Q: What does PBEsol on HSE06 geometries give for an In vacancy with added H (charge 0; 1.7 Å into the amorphous In3GaZn2O8 from the interface; nearest its centre are H at 0.6 Å, O at 1.4 Å and O at 1.6 Å) in a stack of amorphous Al2O3 on amorphous In3GaZn2O8 (remark: atoms' shifts narrowly missed their lab check; one small model of the interface)?
A: The defect-induced O 1s core-level binding energy shift (initial-state approximation, single atom at 3.6 Å from the defect centre, lower-valued of 2 groups there) is -0.02 eV, the defect-induced O 1s core-level binding energy shift (initial-state approximation, single atom at 3.6 Å from the defect centre, higher-valued of 2 groups there) is 0.16 eV, the initial-state O 1s XPS shift produced by the defect at a single atomic site 3.7 Å from its center is 0.43 eV, the initial-state Zn 2p XPS shift produced by the defect at a single atomic site 3.7 Å from its center is -0.29 eV, the initial-state O 1s XPS shift produced by the defect at a single atomic site 3.8 Å from its center is -0.10 eV and the initial-state In 3d XPS shift produced by the defect at a single atomic site 3.8 Å from its center is -0.48 eV.

Task: estimate the PBEsol on HSE06 geometries result for an O vacancy with added Cl (charge +1; 0.1 Å into the amorphous SiO2 from the interface; nearest its centre are Cl at 0.0 Å, Hf at 2.5 Å and Zr at 2.5 Å) in a stack of orthorhombic Hf0.5Zr0.5O2(100) on amorphous SiO2 (remark: atoms' shifts narrowly missed their lab check; one small model of the interface; the alloy is an ordered stand-in).
Answer: initial-state O 1s XPS shift produced by the defect at a single atomic site 2.9 Å from its center 0.14 eV, initial-state O 1s XPS shift produced by the defect at a single atomic site 3.0 Å from its center 0.31 eV, initial-state O 1s XPS shift produced by the defect at a single atomic site 3.1 Å from its center 0.15 eV, average initial-state O 1s BE shift due to the defect for 2 atoms 3.2 Å from its center 0.23 eV, initial-state Si 2p XPS shift produced by the defect at a single atomic site 3.3 Å from its center 0.21 eV and initial-state O 1s XPS shift produced by the defect at a single atomic site 3.3 Å from its center 0.22 eV

Q: What does PBEsol on HSE06 geometries give for interstitial H (charge +1; 6.9 Å into the amorphous InGaZn4O7 from the interface; nearest its centre are H at 0.0 Å, O at 1.0 Å and O at 2.1 Å) in a stack of amorphous Al2O3 on amorphous InGaZn4O7 (remark: atoms' shifts narrowly missed their lab check; one small model of the interface; atoms move off their sites)?
A: The initial-state O 1s XPS shift produced by the defect at a single atomic site 1.0 Å from its center is 1.10 eV, the initial-state O 1s XPS shift produced by the defect at a single atomic site 2.1 Å from its center is 0.22 eV, the initial-state O 1s XPS shift produced by the defect at a single atomic site 2.3 Å from its center is 0.21 eV, the initial-state Zn 2p XPS shift produced by the defect at a single atomic site 2.5 Å from its center is 0.16 eV, the initial-state In 3d XPS shift produced by the defect at a single atomic site 2.6 Å from its center is -0.19 eV and the initial-state O 1s XPS shift produced by the defect at a single atomic site 2.7 Å from its center is 0.36 eV.

Task: estimate the PBEsol on HSE06 geometries result for an O vacancy with added 2 H (charge +4; 2.0 Å into the amorphous Al2O3 from the interface; nearest its centre are O at 1.2 Å, H at 1.7 Å and Al at 1.8 Å) in a stack of amorphous SiO₂ capped with amorphous Al₂O₃ (remark: atoms' shifts narrowly missed their lab check; one small model of the interface; includes a wider rearrangement of the stack; an unsure alignment; atoms move off their sites; the passivant doesn't stay bonded at the defect).
Answer: initial-state O 1s XPS shift produced by the defect at a single atomic site 4.4 Å from its center 1.94 eV

Task: estimate the PBEsol on HSE06 geometries result for an O vacancy (charge +2; 1.2 Å into the amorphous Al2O3 from the interface; nearest its centre are O at 1.6 Å, Al at 2.0 Å and O at 2.6 Å) in a stack of amorphous InGa₃Zn₂O₈ capped with amorphous Al₂O₃ (remark: atoms' shifts narrowly missed their lab check; one small model of the interface; includes a wider rearrangement of the stack; atoms move off their sites).
Answer: initial-state O 1s XPS shift produced by the defect at a single atomic site 3.3 Å from its center -0.20 eV, initial-state Al 2p XPS shift produced by the defect at a single atomic site 3.4 Å from its center 0.90 eV, initial-state Ga 2p XPS shift produced by the defect at a single atomic site 3.4 Å from its center 0.29 eV, initial-state Zn 2p XPS shift produced by the defect at a single atomic site 3.5 Å from its center 0.29 eV and initial-state O 1s XPS shift produced by the defect at a single atomic site 3.6 Å from its center 0.16 eV

Task: estimate the PBEsol on r2SCAN geometries result for an O vacancy (1.4 Å outside the electrode's outer plane; nearest its centre are W at 1.9 Å, Al at 2.0 Å and W at 2.1 Å) in a stack of amorphous Al2O3 between W(110) electrodes with 6.2 more O per nm² (remark: atoms' shifts narrowly missed their lab check; one small model of the interface; the stack has a lower, rebuilt form).
Answer: average initial-state O 1s BE shift due to the defect for 2 atoms 2.7 Å from its center 0.03 eV, initial-state O 1s XPS shift produced by the defect at a single atomic site 2.9 Å from its center -0.02 eV, initial-state W 4f XPS shift produced by the defect at a single atomic site 3.1 Å from its center -0.01 eV, initial-state Al 2p XPS shift produced by the defect at a single atomic site 3.2 Å from its center -0.01 eV, initial-state Al 2p XPS shift produced by the defect at a single atomic site 3.3 Å from its center -0.02 eV and defect-induced O 1s core-level binding energy shift (initial-state approximation, single atom at 3.3 Å from the defect centre, lower-valued of 2 groups there) -0.02 eV

Q: What does PBEsol on HSE06 geometries give for interstitial O (charge 0; 1.8 Å into the amorphous HfO2 from the interface; nearest its centre are O at 0.0 Å, Hf at 2.1 Å and Hf at 2.2 Å) in a stack of amorphous SiO₂ capped with amorphous HfO₂ (remark: atoms' shifts narrowly missed their lab check; one small model of the interface; includes a wider rearrangement of the stack; atoms move off their sites)?
A: The initial-state O 1s BE shift due to the defect for the atom with the highest of 3 distinct values 3.1 Å from its center is 2.54 eV, the initial-state Si 2p XPS shift produced by the defect at a single atomic site 3.1 Å from its center is 0.25 eV and the initial-state O 1s XPS shift produced by the defect at a single atomic site 3.4 Å from its center is 0.20 eV.

Task: estimate the PBEsol on HSE06 geometries result for C on O's site with added H (charge +7; 4.6 Å into the amorphous InGaZnO4 from the interface; nearest its centre are O at 1.4 Å, C at 1.6 Å and H at 1.6 Å) in a stack of amorphous InGaZnO₄ capped with amorphous Al₂O₃ (remark: atoms' shifts narrowly missed their lab check; one small model of the interface; includes a wider rearrangement of the stack; an unsure alignment; atoms move off their sites).
Answer: defect-induced O 1s core-level binding energy shift (initial-state approximation, single atom at 2.5 Å from the defect centre, higher-valued of 2 groups there) 0.68 eV, initial-state O 1s XPS shift produced by the defect at a single atomic site 2.8 Å from its center 3.67 eV, initial-state Ga 2p XPS shift produced by the defect at a single atomic site 3.1 Å from its center 0.58 eV, initial-state O 1s XPS shift produced by the defect at a single atomic site 3.4 Å from its center 1.25 eV, initial-state Zn 2p XPS shift produced by the defect at a single atomic site 3.5 Å from its center 1.10 eV and initial-state O 1s XPS shift produced by the defect at a single atomic site 3.5 Å from its center 1.27 eV